Compound & Symmetry & Method & Remark & Result \\
\hline
P$_{5}$SiTi$_{2}$V & Pnma & r²SCAN+rVV10 & - & energy above the convex hull of competing phases 47 meV atom⁻¹; N(E$_{F}$) 0.17 per eV per atom \\
Ag$_{5}$Au$_{3}$Si$_{2}$ & Pmma & r²SCAN & - & energy above the convex hull of competing phases 25 meV atom⁻¹; N(E$_{F}$) 0.23 per eV per atom \\
FeTe$_{2}$Tl & P2$_{1}$/c & r²SCAN+rVV10 & with spin-orbit coupling & energy above the convex hull of competing phases 36 meV atom⁻¹ \\
Ga$_{2}$IrO$_{6}$ & P2$_{1}$2$_{1}$2 & r²SCAN & with spin-orbit coupling & energy above the convex hull of competing phases 111 meV atom⁻¹ \\